Computed values

a mean-field microkinetic model on optB88-vdW//rev-vdW-DF2 (worse than guessing on published processes) predicts that thermal ALD Ir on Ir(111), pulse sequence Ir(CH2CHCH2)(CO)3 → NH3 → H2 (doses: 10 Pa for 2 s then 100 Pa for 10 s then 100 Pa for 10 s, with 5 s purges) (remark: this model missed its lab check; the model has no sink for the precursor's carbon, so any that stays limits growth; unlimited, CVD-like growth from an endless supply of gas, with solid C favoured) has a net Ir GPC at 100 °C of 3.0 atoms/nm², a net Ir GPC at 300 °C of 23 atoms/nm² and a net Ir GPC at 400 °C of 1400 atoms/nm².